According to LDA (VWN), tetragonal intermetallic ScHfCuZn (space group #99) (remark: doubtful) has a ⟨vF⟩ of 1.930 10⁵ m/s.
According to HSE06, rhombohedral magnesium indium oxide Mg2In2O5 (space group #160) has a mass per unit volume of 5.132 g/cc, an average nearest-neighbour interatomic distance of 2.015 Å, a lattice parameter a of 3.442 Å, a lattice constant c of 33.90 Å and an average distance from the Mg site to its 4 nearest neighbors of 2.029 Å.